First-principles data

Task: estimate the r2SCAN meta-GGA result for a free-standing 0.63 nm thick (110) film of RuAl (Pm-3m) (3 atomic layers, with 7.9 F atoms/nm² adsorbed in an ordered layer on the top face, 300 K, current along [1-10]) (remark: not checked against measurements).
Answer: ballistic conductance per unit width at E − EF = -0.2 eV 7.06 G₀/nm, ballistic conductance per unit width at E − EF = -0.1 eV 6.07 G₀/nm, ballistic conductance per unit width at E − EF = +0.1 eV 3.78 G₀/nm and ballistic conductance per unit width at E − EF = +0.2 eV 3.85 G₀/nm

Q: What does RPBE on rescaled r²SCAN geometries give for a free-standing 0.94 nm thick (110) film of Ta (Im-3m) (4 atomic layers, 300 K, current along [001]) (remark: not checked against measurements)?
A: The ballistic electrical conductance per unit transverse length is 18.1 G₀/nm, the G_ballistic/A is 1.48 ×10¹⁵ S/m², the ballistic conductance per unit area relative to bulk is 0.852 and the conductivity relative to bulk at the same constant relaxation time is 0.789.

Q: What does PBEsol on rescaled r²SCAN geometries give for a freestanding 1.07-nm-thick (001)-oriented thin film of titanium disilicide (#70) (a < b < c setting, 5 atomic layers thick, ordered O adlayer on the top surface at 5.1 atoms/nm², T = 300 K, transport along [100]) (remark: not checked against measurements)?
A: The ballistic conductance per unit width at E − EF = -0.2 eV is 5.76 G₀/nm, the ballistic conductance per unit width at E − EF = -0.1 eV is 6.22 G₀/nm, the ballistic conductance per unit width at E − EF = +0.1 eV is 6.53 G₀/nm and the ballistic conductance per unit width at E − EF = +0.2 eV is 7.17 G₀/nm.

Q: What does r2SCAN meta-GGA give for a free-standing 0.78 nm thick (110) film of Mo3Si (Pm-3n) (9 atomic layers, both faces Si-terminated, 300 K, current along [001]) (remark: not checked against measurements)?
A: The ballistic conductance per unit width at E − EF = -0.2 eV is 4.00 G₀/nm, the ballistic conductance per unit width at E − EF = -0.1 eV is 5.10 G₀/nm, the ballistic conductance per unit width at E − EF = +0.1 eV is 5.21 G₀/nm and the ballistic conductance per unit width at E − EF = +0.2 eV is 5.98 G₀/nm.

Task: estimate the PBEsol on rescaled r²SCAN geometries result for a freestanding 0.68-nm-thick (110)-oriented thin film of iridium (#225) (5 atomic layers thick, top surface covered by an ordered chlorine overlayer at 9.5 atoms nm⁻², T = 300 K, current ∥ [001]) (remark: not checked against measurements; functionals differ widely on its moments; the adsorbed atoms are so close that they probably repel and overlap).
Answer: ballistic electrical conductance per unit transverse length 10.4 G₀/nm, G_ballistic/A 1.19 ×10¹⁵ S/m², ballistic conductance per unit area relative to bulk 0.580, conductivity relative to bulk at the same constant relaxation time 0.253 and ballistic conductance relative to the clean film along the same crystal direction 0.790

Q: What does RPBE on rescaled r²SCAN geometries give for a free-standing 1.75 nm thick (0001) film of MoP (P-6m2) (11 atomic layers, both faces P-terminated, 300 K, current along [11-20]) (remark: not checked against measurements)?
A: The ballistic conductance per unit width at E − EF = -0.2 eV is 8.85 G₀/nm, the ballistic conductance per unit width at E − EF = -0.1 eV is 9.35 G₀/nm, the ballistic conductance per unit width at E − EF = +0.1 eV is 14.1 G₀/nm and the ballistic conductance per unit width at E − EF = +0.2 eV is 12.7 G₀/nm.

Task: estimate the r²SCAN on rescaled PBEsol geometries result for a freestanding 0.64-nm-thick (10-10)-oriented thin film of cobalt (#194) (conduction along [0001] at 300 K, 6 layers of atoms, each face ending in Co and cut 0.71 Å above the layer beneath) (remark: not checked against measurements).
Answer: ballistic electrical conductance per unit transverse length 7.60 G₀/nm, G_ballistic/A 0.915 ×10¹⁵ S/m², ballistic conductance per unit area relative to bulk 0.670, conductivity relative to bulk at the same constant relaxation time 0.722 and ratio of majority-spin to total ballistic conductance 52 %

Task: estimate the RPBE on rescaled r²SCAN geometries result for a freestanding 1.39-nm-thick (110)-oriented thin film of copper (#225) (11-layer slab at 300 K, current in the [1-10] direction) (remark: not checked against measurements).
Answer: ballistic conductance per unit width at E − EF = -0.2 eV 20.6 G₀/nm, ballistic conductance per unit width at E − EF = -0.1 eV 20.6 G₀/nm, ballistic conductance per unit width at E − EF = +0.1 eV 20.9 G₀/nm and ballistic conductance per unit width at E − EF = +0.2 eV 21.5 G₀/nm

Q: What does RPBE on rescaled r²SCAN geometries give for a freestanding 1.74-nm-thick (111)-oriented thin film of cobalt disilicide (#225) (17-layer slab, Si-terminated on both sides, outermost Si–Si interlayer spacing 1.53 Å before relaxation, transport along [1-21] at 300 K) (remark: not checked against measurements)?
A: The ballistic electrical conductance per unit transverse length is 16.3 G₀/nm, the G_ballistic/A is 0.715 ×10¹⁵ S/m², the ballistic conductance per unit area relative to bulk is 0.896 and the conductivity relative to bulk at the same constant relaxation time is 0.767.

Q: What does PBEsol + non-self-consistent spin-orbit coupling on rescaled r²SCAN geometries give for a freestanding 0.76-nm-thick (111)-oriented thin film of ruthenium monosilicide (#221) (thickness 9 atomic layers, two Si-terminated surfaces, T = 300 K, I ∥ [1-21]) (remark: not checked against measurements)?
A: The ballistic conductance per unit width at E − EF = -0.2 eV is 7.34 G₀/nm, the ballistic conductance per unit width at E − EF = -0.1 eV is 7.21 G₀/nm, the ballistic conductance per unit width at E − EF = +0.1 eV is 6.01 G₀/nm and the ballistic conductance per unit width at E − EF = +0.2 eV is 4.04 G₀/nm.

Task: estimate the PBEsol on rescaled r²SCAN geometries result for a free-standing 0.99 nm thick (110) film of CuAl2 (I4/mcm) (9 atomic layers, both faces Al-terminated and cut 1.35 Å above the next Al layer, with 4.9 O atoms/nm² adsorbed in an ordered layer on the top face, 300 K, current along [1-1-1]) (remark: not checked against measurements).
Answer: ballistic conductance per unit width at E − EF = -0.2 eV 7.24 G₀/nm, ballistic conductance per unit width at E − EF = -0.1 eV 7.50 G₀/nm, ballistic conductance per unit width at E − EF = +0.1 eV 7.41 G₀/nm and ballistic conductance per unit width at E − EF = +0.2 eV 6.81 G₀/nm

Task: estimate the RPBE on rescaled r²SCAN geometries result for a freestanding 1.83-nm-thick (100)-oriented thin film of niobium (#229) (11-layer slab at 300 K, current in the [001] direction) (remark: not checked against measurements).
Answer: ballistic electrical conductance per unit transverse length 28.5 G₀/nm, G_ballistic/A 1.20 ×10¹⁵ S/m², ballistic conductance per unit area relative to bulk 0.635 and conductivity relative to bulk at the same constant relaxation time 0.509

Task: estimate the PBEsol on rescaled r²SCAN geometries result for a free-standing 0.35 nm thick (001) film of Ni2Si (Pnma) (6 atomic layers, both faces Ni-terminated and cut 0.64 Å above the next Si layer, 300 K, current along [010]) (remark: not checked against measurements).
Answer: ballistic conductance per unit width at E − EF = -0.2 eV 4.24 G₀/nm, ballistic conductance per unit width at E − EF = -0.1 eV 5.48 G₀/nm, ballistic conductance per unit width at E − EF = +0.1 eV 5.39 G₀/nm and ballistic conductance per unit width at E − EF = +0.2 eV 5.37 G₀/nm

Task: estimate the PBEsol + non-self-consistent spin-orbit coupling on rescaled r²SCAN geometries result for a freestanding 1.12-nm-thick (10-10)-oriented thin film of palladium silicide (#189) ([0001] transport at 300 K, 14 atomic layers, two Pd-terminated surfaces with an as-cut outer Pd–Si interlayer distance of 0.34 Å) (remark: not checked against measurements).
Answer: ballistic electrical conductance per unit transverse length 4.80 G₀/nm, G_ballistic/A 0.333 ×10¹⁵ S/m², ballistic conductance per unit area relative to bulk 0.702 and conductivity relative to bulk at the same constant relaxation time 0.514

Task: estimate the PBEsol on rescaled r²SCAN geometries result for a free-standing 0.76 nm thick (100) film of Rh (Fm-3m) (4 atomic layers, with 6.9 H atoms/nm² adsorbed in an ordered layer on the top face, 300 K, current along [011]) (remark: not checked against measurements; functionals differ widely on its moments).
Answer: ballistic conductance per unit width at E − EF = -0.2 eV 16.8 G₀/nm, ballistic conductance per unit width at E − EF = -0.1 eV 19.1 G₀/nm, ballistic conductance per unit width at E − EF = +0.1 eV 13.9 G₀/nm and ballistic conductance per unit width at E − EF = +0.2 eV 11.7 G₀/nm

Task: estimate the RPBE on rescaled r²SCAN geometries result for a free-standing 0.63 nm thick (110) film of RhAl (Pm-3m) (3 atomic layers, with 8 N atoms/nm² adsorbed in an ordered layer on the top face, 300 K, current along [1-10]) (remark: not checked against measurements; functionals differ widely on its moments).
Answer: ballistic electrical conductance per unit transverse length 4.75 G₀/nm, G_ballistic/A 0.575 ×10¹⁵ S/m², ballistic conductance per unit area relative to bulk 1.37, conductivity relative to bulk at the same constant relaxation time 0.606 and ballistic conductance relative to the clean film along the same crystal direction 0.868

Task: estimate the RPBE on rescaled r²SCAN geometries result for a freestanding 1.83-nm-thick (100)-oriented thin film of zirconium nitride (#225) (8-layer slab at 300 K, current in the [011] direction) (remark: not checked against measurements).
Answer: ballistic electrical conductance per unit transverse length 23.8 G₀/nm, G_ballistic/A 1.00 ×10¹⁵ S/m², ballistic conductance per unit area relative to bulk 0.899 and conductivity relative to bulk at the same constant relaxation time 0.827

Q: What does r2SCAN meta-GGA give for a free-standing 3 nm thick (010) film of NiSi (Pnma) (18 atomic layers, 300 K, current along [100]) (remark: not checked against measurements)?
A: The ballistic conductance per unit width at E − EF = -0.2 eV is 21.0 G₀/nm, the ballistic conductance per unit width at E − EF = -0.1 eV is 21.2 G₀/nm, the ballistic conductance per unit width at E − EF = +0.1 eV is 24.0 G₀/nm and the ballistic conductance per unit width at E − EF = +0.2 eV is 24.9 G₀/nm.

Task: estimate the RPBE on rescaled r²SCAN geometries result for a free-standing 4.97 nm thick (0001) film of WC (P-6m2) (35 atomic layers, both faces W-terminated, 300 K, current along [1-100]) (remark: not checked against measurements; its bands differ slightly from the self-consistent ones).
Answer: ballistic electrical conductance per unit transverse length 19.4 G₀/nm, G_ballistic/A 0.300 ×10¹⁵ S/m², ballistic conductance per unit area relative to bulk 1.09 and conductivity relative to bulk at the same constant relaxation time 1.08

Q: What does PBEsol on rescaled r²SCAN geometries give for a freestanding 2.36-nm-thick (001)-oriented thin film of niobium arsenide (#109) (Nb-terminated upper face, dissimilar lower face, 16 atomic layers, 300 K, current flow along the in-plane <100> axis of lower conductance) (remark: not checked against measurements)?
A: The ballistic electrical conductance per unit transverse length is 7.95 G₀/nm, the G_ballistic/A is 0.264 ×10¹⁵ S/m², the ballistic conductance per unit area relative to bulk is 4.85, the conductivity relative to bulk at the same constant relaxation time is 3.41 and the ratio of majority-spin to total ballistic conductance is 51 %.

Task: estimate the r2SCAN meta-GGA result for a freestanding 0.72-nm-thick (110)-oriented thin film of scandium trialuminide (#221) (thickness 5 atomic layers, two Al-terminated surfaces, plus an ordered top-side O adlayer, areal density 4.2 at./nm², T = 300 K, I ∥ [1-10]) (remark: not checked against measurements).
Answer: ballistic conductance per unit width at E − EF = -0.2 eV 3.16 G₀/nm, ballistic conductance per unit width at E − EF = -0.1 eV 2.69 G₀/nm, ballistic conductance per unit width at E − EF = +0.1 eV 2.89 G₀/nm and ballistic conductance per unit width at E − EF = +0.2 eV 2.75 G₀/nm

Q: What does PBEsol + non-self-consistent spin-orbit coupling on rescaled r²SCAN geometries give for a freestanding 0.41-nm-thick (11-20)-oriented thin film of ruthenium (#194) (3-layer slab at 300 K, current in the [0001] direction) (remark: not checked against measurements; functionals differ widely on its moments)?
A: The ballistic electrical conductance per unit transverse length is 6.09 G₀/nm, the G_ballistic/A is 1.17 ×10¹⁵ S/m², the ballistic conductance per unit area relative to bulk is 0.704 and the conductivity relative to bulk at the same constant relaxation time is 0.367.

Q: What does RPBE on rescaled r²SCAN geometries give for a free-standing 2.23 nm thick (110) film of Mo (Im-3m) (10 atomic layers, 300 K, current along [001]) (remark: not checked against measurements)?
A: The ballistic electrical conductance per unit transverse length is 37.0 G₀/nm, the G_ballistic/A is 1.28 ×10¹⁵ S/m², the ballistic conductance per unit area relative to bulk is 1.02 and the conductivity relative to bulk at the same constant relaxation time is 0.890.

Task: estimate the RPBE on rescaled r²SCAN geometries result for a freestanding 1.91-nm-thick (110)-oriented thin film of IrAl (#221) (9-layer slab at 300 K, current in the [1-10] direction) (remark: not checked against measurements).
Answer: ballistic electrical conductance per unit transverse length 6.81 G₀/nm, G_ballistic/A 0.274 ×10¹⁵ S/m², ballistic conductance per unit area relative to bulk 0.852 and conductivity relative to bulk at the same constant relaxation time 0.751